Calculated properties

Task: estimate the r²SCAN result for hexagonal TmBe₃N₃ (P6₃/mmc).
Answer: volume 8.9 Å³/atom

Q: What does r²SCAN give for tetragonal Sr₂HfCo₄Si₄ (I4/mmm)?
A: The volume is 18.1 Å³/atom.